the gas-phase dissociative ionization e⁻ + CI3 → CI2⁺ + I + 2 e⁻; CCSD(T)//ωB97X-D3(BJ) (remark: not checked against measurements); 0 K thermochemical limit for the reaction 9.96 eV
the reaction BH3* → BH2* + H* on Rh(111) precovered with 1.3 acac per nm², 1.57 nm² cell, acac: acetylacetonate; harmonic transition-state theory on rev-vdW-DF2 (remark: this method missed its lab check on clean surfaces' barriers); log10 k_fwd (s⁻¹) at 200 °C 12.9; log10 k_fwd (s⁻¹) at 300 °C 13.1; log10 k_fwd (s⁻¹) at 400 °C 13.1
H-terminated Si(100)-(2×1), one H per surface dimer atom, reaction Si-H* + Ru(PhEt)(Et-chd) → Si-Ru(PhEt)(Et-chd·H)* (Ru(PhEt)(Et-chd) = (1-ethyl-1,4-cyclohexadiene)(ethylbenzene)ruthenium), 1.18 nm² supercell, gas pressure 10 Pa; transition-state theory on optB88-vdW//r2SCAN+rVV10 (remark: r2SCAN+rVV10 missed its lab check on sticking probabilities; a lower path may exist; crowded by its periodic images; with estimated vibrations); common logarithm of the forward reaction rate coefficient (per second, from the adsorbed state) at 250 °C -2.9
aqueous cleavage of the Ge-N bond of Ge(OH)3-NHGeH3 (a cluster model of germanium oxynitride) by HF2⁻, microsolvated by 3 extra waters, 1 mol/L etchant, associative route, not the most favorable path found; r2SCAN-D4/SMD//B3LYP-D4 (remark: this method missed its lab check); Gibbs free energy barrier at 25 °C (largest rise from the reactants or any preceding minimum) 32.4 kJ/mol
antipolar orthorhombic ZrO2 (Pbca) with 12.5% of the cations replaced by La and 6.25% of the anions by F, fully relaxed Zr28La4O60F4 supercell, one special quasi-random structure; r2SCAN+rVV10 (remark: not checked against measurements); shortest pseudocubic lattice parameter 5.129 Å; intermediate pseudocubic lattice parameter 5.186 Å; longest pseudocubic lattice constant 5.319 Å
α-quartz silica, F_i-F_i associate, charge -1, spin 1/2, about C1 symmetry, nucleus: F with 1 Si at 1.66 Å, part of the defect, 3.49 Å from the atom with the most spin; DFT-HSE06 (remark: this charge is never the stable one; HSE06, which gave the structure, may spread the hole too far); Voronoi spin population of the atom 0.009 electrons; p-orbital spin population in the atom's PAW sphere 0.009 electrons
zinc-blende GeSi, H_i; DFT-r2SCAN; Bader charge of the H atom in charge state +1 -0.64 e; Bader charge of the H atom in charge state -1 -0.66 e
a-InGaZnO4 obtained at a quenching rate of 270 K ps⁻¹, O atom (bonded to 1 Ga and 2 Zn; 3.60 Å from the defect) at an O vacancy (charge +2; the missing O was bonded to 1 In, 1 Ga and 2 Zn; nearest metals Ga at 2.2 Å, In at 2.4 Å, Zn at 2.7 Å, Zn at 2.9 Å and Ga at 3.3 Å); HSE06 on r2SCAN geometries (remark: such values missed their lab check; a learned potential made the glass); ¹⁷O quadrupole coupling constant (C_Q) 5.32 MHz
isolated system of one neutral phosphorus atom and one neutral nickel atom, vs. E_cm, classical scattering on the repulsive part of V(r), lowest state found; scalar-relativistic LDA (remark: not checked against measurements); diffusion cross section at 100 eV 2.77 Å²; diffusion cross section at 300 eV 1.73 Å²; diffusion cross section at 1000 eV 0.889 Å²; diffusion cross section at 3000 eV 0.416 Å²
the gas-phase reaction Zr(NEt2)4 + H2S → Zr(NEt2)3(SH) + HNEt2; r2SCAN-D4//PBE0-D3(BJ) (remark: not checked against measurements); reaction enthalpy at 298 K -59.7 kJ/mol
gas-phase dissociation InMe(NEtMe)⁺ → InMe⁺ + NEtMe; ωB97M-V//ωB97X-D3(BJ) (remark: not checked against measurements); D(0 K) 2.55 eV
bare monoclinic HfO2(-111), O atom (bonded to C; 2.9 Å above the adsorbate-free surface's top heavy atom; one of 2 alike) of intact adsorbed Mo(CO)6, coverage 0.76 per nm²; HSE06 ΔSCF on r2SCAN+rVV10 geometries (remark: not checked against measurements); core-level O 1s binding-energy shift (relative to O bonded to C in gaseous hexacarbonylmolybdenum) -1.49 eV
Ru [P63/mmc], Cr on Ru's site at the basal ⟨a⟩ edge dislocation, Burgers vector 1/3⟨11-20⟩, line along ⟨1-100⟩, glide plane (0001), one defect per 9.3 Å of line; r2SCAN on PBEsol geometries (remark: this method missed its lab check in other metals); segregation energy to the dislocation, sign chosen so that positive means attraction 0.38 eV
interstitial O in amorphous In-Ga-O with an In/Ga atomic ratio of 1/2, relative to (1/2)O2 with E_F at the CB minimum, site whose relaxed q = 0 state is a peroxy group, bonds in Å: first O to Ga 1.83 and In 2.26, second O to In 2.14 and 2.45; DFT-r2SCAN (remark: a learned potential made the glass; not checked against measurements, and a related check on crystals missed; a single hole may be bound too weakly; one site in one model; includes a lasting rearrangement of the glass); formation energy of the defect in the -1 charge state -0.13 eV
fluorinated α-Al2O3(0001), with 15.3 bridging F per nm², after adsorbing 2.9 HF per nm², removal of one surface atom as H2O(g), 1.37 nm² cell; RPBE//r2SCAN+rVV10 (remark: not checked against measurements; a rebuilt layer, which a real surface needn't reach; an upper bound); ΔE_removal at the most favorable site found, with any ligands drawn from the surface 0.92 eV
cubic BAs [F-43m], Mo on B's site; DFT-HSE06; zero-phonon energy for electron capture at a centre of charge +1 1.23 eV; relaxation energy for electron capture in charge state +1 0.08 eV; ⟨ħω⟩ (e⁻ capture, initial q = +1) 53 meV; lower bound on the Huang–Rhys factor S for electron capture in charge state +1 1.5; classical barrier for nonradiative electron capture in the +1 charge state 4.01 eV; peak photon energy emitted if electron capture by the +1 charge state is radiative 1.15 eV
CaZn2 [P63/mmc], r2SCAN structure; LAK; average Fermi velocity 6.71 ×10⁵ m/s
Ge(SH)2⁺ + SH⁻ channel in the electron-impact ion-pair dissociation of gas-phase Ge(SH)3; PBE0-D3(BJ)//ωB97X-D3(BJ) (remark: not checked against measurements); 0 K thermochemical limit for the reaction 8.12 eV
gaseous BHMeCl, name: chloro(methyl)borane; ωB97X-D3(BJ); ZPE correction 1.365 eV; min. harmonic vib. freq. 59 1/cm; highest normal-mode frequency (harmonic) 3159 1/cm
gaseous MoCl5(NMe3)⁻, triplet, anion of: pentachloro(trimethylamine)molybdenum; r2SCAN-D4//ωB97X-D3(BJ) (remark: the singlet is spin-contaminated, so the true gap is probably about twice this); electronic energy of the singlet state with respect to the triplet state 0.39 eV
the reactant complex of the gas-phase protolysis Rh(acac)3 + CH3OH → Rh(CH3O)(acac)2 + Hacac, singlet; Hacac: acetylacetone (enol), acac: acetylacetonate; ωB97X-D3(BJ); S_rel (298 K, 1 bar, separated reactants as zero) -141.4 J/(mol K); Hirshfeld fragment charge (first reactant) 0.08 e
gas-phase reaction Ge(tBu)Cl3 → GeHCl3 + Me2C=CH2; CCSD(T)//PBE0-D3(BJ) (remark: not checked against measurements); reaction enthalpy at 298 K 132.0 kJ/mol
unsupported (111) nanosheet comprising 6 cationic layers of orthorhombic Pca21-ZrO2, polar axis along c, clean surfaces; one-shot HSE06 on r2SCAN+rVV10 orbitals and geometries (remark: not checked against measurements; the k-mesh can miss a band edge); electron affinity from the bulk CBM at the positive polar surface 1.66 eV; electron affinity of the P− face measured from the bulk E_C 3.49 eV
Sc-substituted polar orthorhombic ZrO2 with Sc on 6.25% of cation sites and 1.56% of the O sites vacant to compensate it, uniform switching through the tetragonal structure, (001) film, ε_biax = -3%, one quasirandom Zr30Sc2O63 cell; HSE06 on r2SCAN+rVV10 geometries; computed band gap E_g (at the transition state) 5.34 eV
the gas-phase dissociation AlEtCl2 → AlCl2 + C2H5; r2SCAN-D4//ωB97X-D3(BJ) (remark: not checked against measurements); bond dissociation energy D_0 3.02 eV
reaction Sc(N(CH3)2)3(g) + 3/2 [AlCl3]2(g) + 3 H2(g) → Al3Sc(s) + 3 HCN(g) + 3 CH4(g) + 9 HCl(g); optB88-vdW//rev-vdW-DF2 (remark: this method missed its lab check, putting depositions too far uphill); electronic energy of reaction 14.60 eV; reaction free energy at 200 °C with each gas at 1 bar 7.45 eV; reaction free energy at 300 °C with each gas at 1 bar 6.11 eV; reaction free energy at 400 °C with each gas at 1 bar 4.79 eV
lone Ru adatom on 3% biaxially compressed Ta(110); r2SCAN+rVV10; shortest distance to an Ta atom at the most stable adsorption site 2.42 Å; height h at the preferred adsorption site, above the top atom of the clean surface 1.71 Å; net atomic charge from Bader analysis at the most stable site -0.96 e; Hirshfeld spin moment (absolute value) of the adsorbed atom at its global-minimum adsorption site 0.00 μB
bixbyite indium oxide, Hg_In, lowest-energy configuration for each charge state; DFT-HSE06 (remark: not checked against measurements); lowest eigenvalue of the elastic dipole tensor in charge state +1, with the Fermi level at the VBM (positive for lattice expansion) -1.6 eV; middle of the three eigenvalues of the elastic dipole P, charge state q = +1, Fermi level pinned at the VBM, P > 0 for expansion 4.6 eV; highest principal component of the elastic dipole tensor, P_max (charge state +1, Fermi level at the valence band maximum, positive for expansion of the host) 9.1 eV
SiH3N(C(CH3)(NCH(CH3)2))(CH(CH3)2)/CoSi(100) (Co/Si-terminated); r2SCAN+rVV10//rev-vdW-DF2 (remark: the same calculation in rev-vdW-DF2 missed its lab check; some starts fell apart, so it may be short-lived; the slab's lower magnetic state isn't used); adsorption energy ΔE_ads (exothermic negative) -2.86 eV; ΔE_f [CH4(g)/NH3(g)/SiH4(g)/H2(g) reference] 4.54 eV
interstitial B at the coincidence interface of Al-terminated θ-CuAl2(001) with TiN(001), 1 solute per 0.72 nm², 1:4 surface unit cell match, twist angle 0°, TiN strain 0.3% and 0.3%; DFT-r2SCAN (remark: this method missed its lab check; an idealized interface, with no sites tried inside the TiN); change in Griffith work of interfacial separation per solute atom (Rice-Wang, negative if embrittling), solute on the TiN fracture surface 0.85 eV; segregation-induced change in W_sep per unit area (solute staying on the TiN fracture surface) 0.19 J/m^2
rutile TiO2 [P42/mnm], vacancy of Ti, charge 0, spin 1, about C1 symmetry, nucleus: O with 2 Ti at 1.79 to 1.81 Å, 2.45 Å from the atom with the most spin; DD-PBE0 on HSE06 geometries (remark: the state is in doubt); ¹⁷O A_iso -2.91 MHz; anisotropic ¹⁷O hyperfine coupling constant b (A∥ = a + 2b) -2.55 MHz; C_Q(¹⁷O) -0.41 MHz; Voronoi spin population of the atom 0.028 electrons
Zn-substituted polar orthorhombic Hf0.5Zr0.5O2 with Zn on 3.12% of cation sites and 1.56% of the O sites vacant to compensate it, 0 GPa, one Zr16Hf15ZnO63 quasirandom supercell, spatially uniform +P to −P switching, tetragonal pathway; DFT-r2SCAN (remark: not checked against measurements); ΔE_sw (switching barrier) 45.9 meV per formula unit; ΔE between final and initial polarization states, E_final − E_initial, with dopants kept on their original sites 10.3 meV per formula unit; spontaneous polarization P_s (half the switched charge along c) 47.7 μC cm⁻²